First-principles data

HSE06 run on Si-centred dangling bond with O₂Si back-bonds near the interface of SiO2 grown on Si(110), 1.4 Å into the amorphous SiO2 from interface 1, total charge 0, reaction: Si• + H2 → Si-H + H (remark: one path at one site in one model; the released atom ends up bonded, not free; this method missed its lab check) finished: energy of the initial state with respect to the neutral dangling bond plus free H2 = 0.16 eV, transition-state energy relative to the isolated neutral dangling bond and gas-phase H2 = 1.00 eV, final-state energy relative to the isolated neutral dangling bond and gas-phase H2 = 0.18 eV, asymptotic reaction energy (separated reactants to separated products) = 0.72 eV
LC-ωPBE run on N-Ga3 dangling bond near the polar GaN/Si3N4 interfaces, 0.8 Å into the GaN from interface 2, the N face, (000-1), of GaN against Si3N4, total charge 0, reaction: N• + H2 → N-H + H (remark: one path at one site in one model; the released atom ends up bonded, not free; the reactants have a lower arrangement; not checked against measurements) finished: energy of the initial state with respect to the neutral dangling bond plus free H2 = 0.29 eV
r2SCAN run on trivalent carbon defect bonded to three silicon atoms near the interface of SiO2 on the polar faces of 4H-SiC, 0.8 Å into the 4H-SiC from interface 2, the C face, (000-1), of 4H-SiC against SiO2, total charge 0, reaction: C• + H2 → C-H + H (remark: one path at one site in one model; the same calculation in HSE06 missed its lab check) finished: energy of the initial state with respect to the neutral dangling bond plus free H2 = 0.36 eV, transition-state energy relative to the isolated neutral dangling bond and gas-phase H2 = 0.51 eV, asymptotic reaction energy (separated reactants to separated products) = 0.25 eV
RPBE run on Si₂Ge≡Si• centre near the HfO2/SiO2/Si0.5Ge0.5(001) interface, Si0.5Ge0.5 pseudomorphically strained to Si, 0.5 Å into the Si0.5Ge0.5 from interface 1, the upper (001) face of Si0.5Ge0.5 against SiO2, total charge 0, reaction: Si• + H2 → Si-H + H (remark: one path at one site in one model; the bonds that change differ from those named; the released atom ends up bonded, not free; the same calculation in HSE06 missed its lab check) finished: energy of the initial state with respect to the neutral dangling bond plus free H2 = 0.00 eV, transition-state energy relative to the isolated neutral dangling bond and gas-phase H2 = 1.41 eV, final-state energy relative to the isolated neutral dangling bond and gas-phase H2 = 0.18 eV, asymptotic reaction energy (separated reactants to separated products) = 1.27 eV